Calculated properties

According to r2SCAN+rVV10, O₃ on the clean TiN(111) surface, Ti-terminated (coverage 1.08 per nm², reacted: split into 3 × O (on Ti), 2 O-O bonds opened) (remark: may include a change of the slab's magnetic state; the slab's magnetism is unchecked; the slab's magnetism is probably much exaggerated) has a shortest bond from adsorbate O to surface Ti of 1.93 Å.